## NbMo2S2Se4 in Cm, isolated sheet, number of layers: 1
rVV10 results
energy of cleavage: 0.5 J m⁻²